According to r²SCAN+rVV10, a single W adatom on the Ta(110) surface alloy with 25 at.% Au in the outermost layer (remark: the added element's arrangement is assumed) has a closest Ta separation at the diffusion saddle point (lowest-barrier hop) of 2.37 Å, a height h at the TS of the most favorable hop, above the top atom of the clean surface of 1.74 Å, a Bader charge in the transition state (TS) of the easiest hop of -0.21 e and an adatom local spin magnetic moment, magnitude, by Hirshfeld analysis at the saddle of the minimum-barrier hop of 0.00 μB.